{"compound": "BaSiTeO6", "space_group": "P312", "method": "DD-RSH-CAM with spin-orbit coupling", "theoretical band gap [eV]": 7.3}
{"compound": "Rb2Zn3SiP4", "space_group": "Ibam", "method": "G0W0 with spin-orbit coupling", "theoretical band gap [eV]": 1.8}
{"compound": "SrMo5O8", "space_group": "P21/c", "method": "hybrid DFT (HSE06)", "theoretical band gap [eV]": 0.7}
{"compound": "Tl2Cu2ZrTe4", "space_group": "C222", "method": "hybrid DFT (HSE06)", "theoretical band gap [eV]": 1.3}